First-principles data

CaBaSbBr [R-3m, rhombohedral]
functional: SevenNet-0 (machine-learned potential)
wavenumber of the lowest-lying optical phonon at the Brillouin zone centre (negative if imaginary): 36.56 1/cm

Mo2Cr4W [R-3m, rhombohedral]
functional: MACE-MPA-0 (machine-learned potential)
wavenumber of the lowest-lying optical phonon at the Brillouin zone centre (negative if imaginary): 154.1 1/cm

MgAuSb [F-43m]
functional: LDA
wavenumber of the lowest-lying optical phonon at the Brillouin zone centre (negative if imaginary): 128.9 1/cm

Sn5SiGe6 [P3m1, trigonal]
functional: PET-OMAD-S (machine-learned potential)
wavenumber of the lowest-lying optical phonon at the Brillouin zone centre (negative if imaginary): 26.01 1/cm